{"formula": "PbGa2Te4", "sg": "I-4m2", "xc": "rVV10+SOC", "density of states within about 0.2 eV of the Fermi level [states/eV per atom]": 0.687}
{"formula": "Pt5InAs", "sg": "P4/mmm", "xc": "DFT (PBE)", "density of states within about 0.2 eV of the Fermi level [states/eV per atom]": 0.184}